Calculations on an Al-for-In substitution in Ba4ZnIn2 (space group #139) (1 in 8) with optB88-vdW (remark: doubtful: it includes the strain energy of another functional's geometry) yield a substitutional energy of 0.6 eV.

Calculations on a neutral Cd-on-Tl antisite in TlCdSb (space group #62) (24-atom cell, from the pure elements) with GGA-PBEsol yield a defect formation energy of 0.6 eV.

Calculations on D022 TaNi3 with vdW-DF2 (remark: doubtful: it includes the strain energy of another functional's geometry) yield a formation energy from the elements of -0.3 eV/atom.

With r²SCAN, we obtain for rutile RuO2 (100) (4.5 Å film) a surface energy σ of 1.8 J/m².

With rSCAN, we obtain for a neutral Ge-on-Sn antisite in ordered Sn0.25Si1.25Ge0.5C (space group #25) (48-atom cell) a density of electronic states g(E) within roughly 0.4 eV on either side of the Fermi level of 0.107 states/eV per atom.

Calculations on Ti4NiAl7 (001) (space group #71) (12.0 Å film) with EAM (force field) yield a surface energy σ of 1.2 J/m².

Calculations on Hf6ZnSn2 (10-10) (space group #189) (19.8 Å film) with GGA-PBEsol yield a theoretical bandgap of 0.0 eV.

Calculations on NbIr2 (001) (space group #141) (6.0 Å film) with LDA yield a density of electronic states g(E) within roughly 0.2 eV on either side of the Fermi level of 1.085 states/eV per atom.

With r²SCAN, we obtain for Ti2Rh4Ni2B (101) (space group #139) (8.8 Å film) a theoretical bandgap of 0.0 eV.

Calculations on Rb2K2Mg4Bi3Sb (space group #107) with r²SCAN yield a θD from the mean sound velocity of 178.0 K.

With HSE, we obtain for the (110) surface of W5Mo (space group P4/mmm) (6.7 Å film) a theoretical bandgap of 0.0 eV.

Calculations on a neutral Zn monovacancy (next to 4 Ag, 3 Al and 5 Zn) in Ag2Zn3Al2 (space group #12) (28-atom cell) with r²SCAN yield an average outward displacement of the defect's nearest neighbors of -0.030 Å and a maximum displacement of a host atom from its unrelaxed position of 0.108 Å.

Calculations on ZnAl2Se4 (101) (space group #121) (4.9 Å film) with r²SCAN yield an EA of 4.7 eV.

With WC, we obtain for a thin (001)-oriented layer of GdP (about 8 Å thick, with Zr for the outermost Gd) a density of electronic states g(E) within roughly 0.2 eV on either side of the Fermi level of 0.429 states/eV per atom, a degree of spin polarisation around EF of -7.86 % and a maximum site-projected spin moment of 6.935 μ_B.

Calculations on ZrSnSe4 (space group Pmn21) with HSE06+D3(BJ) yield a theoretical HOMO-LUMO gap of 0.131 eV.

With r2SCAN+rVV10+SOC, we obtain for MgHf4Zr5 (101) (space group #123) (9.3 Å film) a work function φ of 3.5 eV.